[a dielectric-dependent hybrid + SOC] La0.5Bi0.5AlO3/LaAl0.75Sc0.25O3 heterojunction, pseudomorphic on NdGaO3(001): valence band offset of the first layer with respect to the second layer = 0.248 eV, calculated bandgap of the first layer = 4.522 eV, calculated bandgap of the second layer = 5.977 eV